At the binary-encounter-Bethe (BEB) theory on Hartree-Fock orbitals with an ωB97M-V threshold level, gaseous SiI(OMe)3 (name: iodotrimethoxysilane) (remark: not checked against measurements) shows a total electron-impact ionization cross section at 10 eV of 0.223 Å², a total electron-impact ionization cross section at 12 eV of 1.17 Å², a total electron-impact ionization cross section at 15 eV of 3.15 Å², a total electron-impact ionization cross section at 20 eV of 7.03 Å², a total electron-impact ionization cross section at 30 eV of 13.2 Å² and a total electron-impact ionization cross section at 50 eV of 18.4 Å².

At the binary-encounter-Bethe (BEB) theory on Hartree-Fock orbitals with an ωB97M-V threshold level, gaseous MoCl3(OtBu) (name: (tert-butoxo)trichloromolybdenum) (remark: not checked against measurements; Hartree-Fock's electronic state may differ from DFT's) shows a total electron-impact ionization cross section at 10 eV of 0.132 Å², a total electron-impact ionization cross section at 12 eV of 0.329 Å², a total electron-impact ionization cross section at 15 eV of 1.91 Å², a total electron-impact ionization cross section at 20 eV of 7.19 Å², a total electron-impact ionization cross section at 30 eV of 15.0 Å² and a total electron-impact ionization cross section at 50 eV of 21.9 Å².

At the binary-encounter-Bethe (BEB) theory on Hartree-Fock orbitals with an ωB97M-V threshold level, gaseous tBuNHNH2 (name: tert-butylhydrazine) (remark: not checked against measurements) shows a total electron-impact ionization cross section at 10 eV of 0.143 Å², a total electron-impact ionization cross section at 12 eV of 0.505 Å², a total electron-impact ionization cross section at 15 eV of 1.69 Å², a total electron-impact ionization cross section at 20 eV of 4.88 Å², a total electron-impact ionization cross section at 30 eV of 9.93 Å² and a total electron-impact ionization cross section at 50 eV of 14.4 Å².

At the binary-encounter-Bethe (BEB) theory on Hartree-Fock orbitals with an ωB97M-V threshold level, gaseous BF(NH3) (name: amminefluoroboron) (remark: not checked against measurements) shows a total electron-impact ionization cross section at 10 eV of 0.0621 Å², a total electron-impact ionization cross section at 12 eV of 0.371 Å², a total electron-impact ionization cross section at 15 eV of 0.971 Å², a total electron-impact ionization cross section at 20 eV of 1.96 Å², a total electron-impact ionization cross section at 30 eV of 3.78 Å² and a total electron-impact ionization cross section at 50 eV of 5.41 Å².

According to binary-encounter-Bethe (BEB) theory on Hartree-Fock orbitals with an ωB97M-V threshold, gaseous Zr(SiCl3)Cl3 (name: trichloro(trichlorosilyl)zirconium) (remark: not checked against measurements; Hartree-Fock's electronic state may differ from DFT's) has a total electron-impact ionization cross section at 10 eV of 0.0328 Å², a total electron-impact ionization cross section at 12 eV of 0.365 Å², a total electron-impact ionization cross section at 15 eV of 2.12 Å², a total electron-impact ionization cross section at 20 eV of 8.15 Å², a total electron-impact ionization cross section at 30 eV of 16.1 Å² and a total electron-impact ionization cross section at 50 eV of 22.4 Å².

At the binary-encounter-Bethe (BEB) theory on Hartree-Fock orbitals with an ωB97M-V threshold level, gaseous dmae (name: 2-dimethylaminoethoxyl radical) (remark: not checked against measurements) shows a total electron-impact ionization cross section at 10 eV of 0.174 Å², a total electron-impact ionization cross section at 12 eV of 0.467 Å², a total electron-impact ionization cross section at 15 eV of 1.24 Å², a total electron-impact ionization cross section at 20 eV of 3.80 Å², a total electron-impact ionization cross section at 30 eV of 8.25 Å² and a total electron-impact ionization cross section at 50 eV of 12.4 Å².

According to binary-encounter-Bethe (BEB) theory on Hartree-Fock orbitals with an ωB97M-V threshold, gaseous SiMe(NHMe) (name: methyl(methylamido)silicon) (remark: not checked against measurements) has a total electron-impact ionization cross section at 10 eV of 0.549 Å², a total electron-impact ionization cross section at 12 eV of 1.26 Å², a total electron-impact ionization cross section at 15 eV of 2.44 Å², a total electron-impact ionization cross section at 20 eV of 5.00 Å², a total electron-impact ionization cross section at 30 eV of 8.58 Å² and a total electron-impact ionization cross section at 50 eV of 11.3 Å².

At the binary-encounter-Bethe (BEB) theory on Hartree-Fock orbitals with an ωB97M-V threshold level, gaseous SiBr2I2 (name: dibromodiiodosilane) (remark: not checked against measurements) shows a total electron-impact ionization cross section at 10 eV of 0.0736 Å², a total electron-impact ionization cross section at 12 eV of 1.17 Å², a total electron-impact ionization cross section at 15 eV of 4.61 Å², a total electron-impact ionization cross section at 20 eV of 10.0 Å², a total electron-impact ionization cross section at 30 eV of 16.1 Å² and a total electron-impact ionization cross section at 50 eV of 19.9 Å².

At the binary-encounter-Bethe (BEB) theory on Hartree-Fock orbitals with an ωB97M-V threshold level, gaseous Ru(CO)5 (name: pentacarbonylruthenium) (remark: not checked against measurements; Hartree-Fock's electronic state may differ from DFT's) shows a total electron-impact ionization cross section at 10 eV of 0.454 Å², a total electron-impact ionization cross section at 12 eV of 1.03 Å², a total electron-impact ionization cross section at 15 eV of 2.08 Å², a total electron-impact ionization cross section at 20 eV of 4.22 Å², a total electron-impact ionization cross section at 30 eV of 9.57 Å² and a total electron-impact ionization cross section at 50 eV of 14.9 Å².

According to binary-encounter-Bethe (BEB) theory on Hartree-Fock orbitals with an ωB97M-V threshold, gaseous Hf(iPr)(OMe)3 (name: isopropyltrimethoxohafnium) (remark: not checked against measurements; Hartree-Fock's electronic state may differ from DFT's) has a total electron-impact ionization cross section at 10 eV of 0.393 Å², a total electron-impact ionization cross section at 12 eV of 0.839 Å², a total electron-impact ionization cross section at 15 eV of 2.97 Å², a total electron-impact ionization cross section at 20 eV of 7.99 Å², a total electron-impact ionization cross section at 30 eV of 16.0 Å² and a total electron-impact ionization cross section at 50 eV of 23.1 Å².

According to binary-encounter-Bethe (BEB) theory on Hartree-Fock orbitals with an ωB97M-V threshold, gaseous RhI(CO)3 (name: tricarbonyliodorhodium) (remark: not checked against measurements; Hartree-Fock's electronic state may differ from DFT's) has a total electron-impact ionization cross section at 10 eV of 0.763 Å², a total electron-impact ionization cross section at 12 eV of 2.04 Å², a total electron-impact ionization cross section at 15 eV of 4.16 Å², a total electron-impact ionization cross section at 20 eV of 7.15 Å², a total electron-impact ionization cross section at 30 eV of 12.2 Å² and a total electron-impact ionization cross section at 50 eV of 16.4 Å².

At the binary-encounter-Bethe (BEB) theory on Hartree-Fock orbitals with an ωB97M-V threshold level, gaseous AsI (name: arsenic monoiodide) (remark: not checked against measurements) shows a total electron-impact ionization cross section at 10 eV of 0.457 Å², a total electron-impact ionization cross section at 12 eV of 1.42 Å², a total electron-impact ionization cross section at 15 eV of 3.44 Å², a total electron-impact ionization cross section at 20 eV of 5.87 Å², a total electron-impact ionization cross section at 30 eV of 8.45 Å² and a total electron-impact ionization cross section at 50 eV of 9.68 Å².